DFT results

Q: What does vdW-DF3-opt1 give for H_i^× in monoclinic As2Cu2K3Rb (Pm) (32 atoms/cell)?
A: The calculated largest eigenvalue gap in the neighborhood of the Fermi level is 0.490 eV and the calculated highest occupied to lowest unoccupied eigenvalue gap is 0.000 eV.

Task: estimate the r2SCAN result for orthorhombic FrTl$_{2}$F$_{7}$ (Cmmm).
Answer: calculated largest eigenvalue gap in the neighborhood of the Fermi level 2.599 eV and calculated highest occupied to lowest unoccupied eigenvalue gap 2.599 eV

Task: estimate the LDA result for orthorhombic TiGeO$_{4}$ (Cmmm).
Answer: calculated largest eigenvalue gap in the neighborhood of the Fermi level 1.059 eV and calculated highest occupied to lowest unoccupied eigenvalue gap 1.059 eV

Experimentally, SrTiO3 (Pm-3m) has a band gap of 3.2 eV (cubic perovskite).
Task: estimate the WC result for tausonite (SrTiO$_{3}$).
Answer: calculated largest eigenvalue gap in the neighborhood of the Fermi level 1.780 eV and calculated highest occupied to lowest unoccupied eigenvalue gap 1.780 eV